Computed values

| Formula | Symmetry | Case | Functional | Bulk modulus B_0 [GPa] |
|---|---|---|---|---|
| CrMoN₂ | P3̄m1, no. 164 | P3̄m1-type order, 12% pairs of dissimilar atoms | MACE-MPA-0 (machine-learned potential) | 361 |